Computed values

When a near-interface As dangling bond in Al2O3/In0.5Ga0.5As(110) with two As-Ga back bonds and one As-In back bond (1.0 Å into the In0.5Ga0.5As from interface 1, the upper (110) face of In0.5Ga0.5As against Al2O3, total charge +1, reaction: As-H → bare As + H in a nearby bond) is calculated with r2SCAN (remark: one path at one site in one model; the bonds that change differ from those named; more than one step, with one saddle converged; only H's modes are counted; not checked against measurements), the zero-point correction to the forward barrier (with hydrogen) is -0.105 eV, the zero-point correction to the forward barrier (with deuterium) is -0.074 eV, the zero-point correction to the reverse barrier (with hydrogen) is -0.120 eV, the zero-point correction to the reverse barrier (with deuterium) is -0.085 eV, the zero-point correction to the reaction energy (with hydrogen) is 0.015 eV and the zero-point correction to the reaction energy (with deuterium) is 0.010 eV.